First-principles data

[DFT-HSE06] Ni₂V₂O₇ in C2/m: net magnetization = 0.36 Bohr magnetons per atom